First-principles data

r2SCAN+rVV10 gives the band of the bend of OH bonded to Si (mixed with the Si-O stretch of OH bonded to Si; motion of the slab's own bonds; the 3rd highest in wavenumber of 3 such; one mode per cell) at the reacting site before the step (O)2Hf(NEtMe)2* + H2O → (O)2Hf(NEtMe)(OH)* + HNEtMe (earlier: Hf(NEtMe)4 binds at O-H and loses NEtMe as HNEtMe, then the grafted group loses NEtMe as HNEtMe to another O-H) on amorphous SiO$_2$ surface carrying 4.1 × 10¹⁴ OH/cm² (slab model with a cell area of 1.5 nm²) (remark: such values missed their lab check in r2SCAN+rVV10; one small patch, and a learned potential made the glass; less sure, as it couples to atoms that were held) a harmonic wavenumber of 860 cm-1.
rev-vdW-DF2 predicts that the band of the bend of SiH bonded to three Si (4 modes per cell) beside the reacting site before the step SiH2Cl2(g) → SiHCl2* + H* (at two bonded surface atoms (bare Si and bare Si)) on Si(110) with adsorbed H covering the rest of the surface (slab model with a cell area of 1.3 nm²) has a harmonic wavenumber (intensity-weighted mean) of 610 cm-1.
GGA-PBEsol gives the band of the bend of OH bonded to two Hf (the 2nd highest in wavenumber of 3 such; one mode per cell) at the reacting site before the step O-H* + O-HfCl3* → (O)2HfCl2* + HCl (earlier: HfCl4 binds at O-H and loses Cl as HCl) on hydroxyl-terminated monoclinic HfO$_2$($\bar{1}$11) with 2.3 terminal and 2.3 bridged OH per nm² (slab model with a cell area of 1.3 nm²) (remark: such values missed their lab check in r2SCAN+rVV10) a harmonic wavenumber of 1029 cm-1.
rev-vdW-DF2 predicts that the band of the antisymmetric C-H stretch of CH3 bonded to Al (2 modes per cell) at the reacting site after the step O-H* + O-AlMe2* → (O)2AlMe* + CH4 (earlier: AlMe3 monomer binds at O-H and loses Me as CH4) on amorphous InGaZnO$_4$ surface carrying 6.9 × 10¹⁴ OH/cm² (slab model with a cell area of 1.2 nm²) (remark: such values missed their lab check in r2SCAN+rVV10; one small patch, and a learned potential made the glass; the product may have lower forms) has a harmonic wavenumber (intensity-weighted mean) of 3000 cm-1.
RPBE at r2SCAN's lattice gives the C$_\text{O}$-Ge$_\text{Al}$ associate in alpha-Al$_2$O$_3$ (No. 167) (charge 0, C1 symmetry, local vibrational mode: the only one) (remark: its lab check passed, but had no case like this) a harmonic wavenumber of 979 cm-1.
rev-vdW-DF2 gives the band of the symmetric N-H stretch of hydrogen-bonded NH2 bonded to Si (one mode per cell) at the reacting site after the step N-H* + HfCl4 → N-HfCl3* + HCl on NH$_2$/NH-terminated β-Si$_3$N$_4$(10$\bar{1}$0) (4.5 NH$_2$ nm⁻², 4.5 NH nm⁻²) (slab model with a cell area of 1.3 nm²) (remark: such values missed their lab check in r2SCAN+rVV10; the product may have lower forms) a harmonic wavenumber of 3342 cm-1.
r2SCAN+rVV10 predicts that the band of the up-and-down vibration of H bonded to three Ru (one mode per cell) at the reacting site after the step OMe* → H2C=O* + H* (earlier: OMe is adsorbed alone) on Ru(0001) (clean) (slab model with a cell area of 1.0 nm²) (remark: such values missed their lab check in r2SCAN+rVV10; the product may have lower forms) has a harmonic wavenumber of 1227 cm-1 and a harmonic wavenumber with D in place of H of 872 cm-1.